Computed values

r²SCAN gives MgSe8Ta4 [P63/mmc] a Vzz(Mg) of -0.68 ×10²¹ V/m², an asymmetry parameter of the electric field gradient at Mg of 0.00, a size of the Mg NMR quadrupolar coupling CQ of 3.27 MHz and a maximum magnesium nuclear quadrupole resonance (NQR) frequency of 0.981 MHz.

r²SCAN gives Ba2Pd3Sr2 [C2/m] a mean Ba Bader volume of 31.0 Å³, a mean Sr Bader volume of 25.6 Å³ and a mean Pd Bader volume of 40.3 Å³.

r²SCAN gives La2NiIr4As3 [P-4m2] a d(log moment)/d(log volume) of 2.55 and a bulk modulus (K) of 171 GPa.

r2SCAN+rVV10 gives C16H14BrNO4 [P21] an E_f of -0.2 eV/atom.